{"formula": "TiVMnFe", "sg": "P4mm, tetragonal", "case": "at 10 gigapascals", "xc": "GGA-PBEsol", "lattice constant a [Å]": 2.843, "lattice constant c [Å]": 5.710, "density [g/cm³]": 7.540, "mean distance to the nearest neighbour [Å]": 2.446, "shortest distance from Fe to its first shell of neighbours [Å]": 2.456, "longest distance from Fe to its first shell of neighbours [Å]": 2.955}
{"formula": "LiSr5V4O15", "sg": "R-3m, rhombohedral", "xc": "PBE+U", "lattice constant a [Å]": 5.508, "lattice constant c [Å]": 34.04}
{"formula": "FeCoNi", "sg": "P3m1, trigonal", "xc": "GGA-PBE", "lattice constant a [Å]": 2.498, "lattice constant c [Å]": 6.199, "density [g/cm³]": 8.597, "mean distance to the nearest neighbour [Å]": 2.498, "shortest distance from Ni to its first shell of neighbours [Å]": 2.498, "longest distance from Ni to its first shell of neighbours [Å]": 2.516}
{"formula": "L12 Fe3Pt", "case": "at 3 gigapascals", "xc": "GGA-PBE", "lattice constant a [Å]": 3.713, "density [g/cm³]": 11.76, "mean distance to the nearest neighbour [Å]": 2.626, "shortest distance from Fe to its first shell of neighbours [Å]": 2.626, "longest distance from Fe to its first shell of neighbours [Å]": 2.626, "change in volume [%]": -1.524, "expt.": "Fe3Pt (L1_2 cubic, Pm-3m) at ambient pressure: a = 3.73 Å"}
{"formula": "Pd6AlBBi", "sg": "P-6, hexagonal", "case": "uniaxial [0001] strain of -1.2%", "xc": "r²SCAN", "lattice constant a [Å]": 7.098, "lattice constant c [Å]": 3.094, "density [g/cm³]": 10.89, "mean distance to the nearest neighbour [Å]": 2.412, "shortest distance from Pd to its first shell of neighbours [Å]": 2.231, "longest distance from Pd to its first shell of neighbours [Å]": 2.493}
{"formula": "titanium(IV) selenide (TiSe2)", "case": "nanosheet", "xc": "GGA-PBE", "lattice constant a [Å]": 3.538, "mean distance to the nearest neighbour [Å]": 2.565, "height between the outermost atoms [Å]": 3.102}
{"formula": "YScAlN3", "sg": "Imm2", "case": "-1.2% uniaxial strain along [001]", "xc": "GGA-PBEsol", "lattice constant a [Å]": 3.147, "lattice constant b [Å]": 4.647, "lattice constant c [Å]": 9.328, "density [g/cm³]": 4.939, "mean distance to the nearest neighbour [Å]": 2.146, "shortest distance from Y to its first shell of neighbours [Å]": 2.288}
{"formula": "BC2N", "sg": "Pmm2, orthorhombic", "case": "uniaxial [010] strain of +1.5%", "xc": "GGA-PBE", "lattice constant a [Å]": 2.538, "lattice constant b [Å]": 2.605, "lattice constant c [Å]": 3.637, "density [g/cm³]": 3.373, "mean distance to the nearest neighbour [Å]": 1.551, "shortest distance from C to its first shell of neighbours [Å]": 1.527}
{"formula": "Ba2PbSnO6", "sg": "P4/mmm, tetragonal", "xc": "r²SCAN", "lattice constant a [Å]": 4.215, "lattice constant c [Å]": 8.444, "density [g/cm³]": 7.710, "mean distance to the nearest neighbour [Å]": 2.255, "shortest distance from Pb to its first shell of neighbours [Å]": 2.107, "longest distance from Pb to its first shell of neighbours [Å]": 2.184}
{"formula": "RuNiGe2", "sg": "Pmn2_1, orthorhombic", "case": "(010) in-plane biaxial strain of -3%", "xc": "r²SCAN", "lattice constant a [Å]": 3.070, "lattice constant b [Å]": 5.770, "lattice constant c [Å]": 6.181, "density [g/cm³]": 9.251, "mean distance to the nearest neighbour [Å]": 2.386, "shortest distance from Ni to its first shell of neighbours [Å]": 2.390}
{"formula": "vacancy-ordered double perovskite Cs2TeCl6", "sg": "Fm-3m", "xc": "GGA-PBE", "lattice constant a [Å]": 10.77, "density [g/cm³]": 3.226, "mean distance to the nearest neighbour [Å]": 2.842, "shortest distance from Te to its first shell of neighbours [Å]": 2.566, "longest distance from Te to its first shell of neighbours [Å]": 2.566, "expt.": "a = 10.45 Å (J1_1 (K2PtCl6 type)), density 3.51 g/cm³ (cubic)"}
{"formula": "ZrTiO4", "sg": "P4/mmm", "xc": "GGA-PBE", "lattice constant a [Å]": 3.522, "lattice constant c [Å]": 4.987, "density [g/cm³]": 5.451, "mean distance to the nearest neighbour [Å]": 2.140, "expt.": "ZrTiO4 (orthorhombic, Pbcn): density 5.15 g/cm³ (theoretical density from unit cell)"}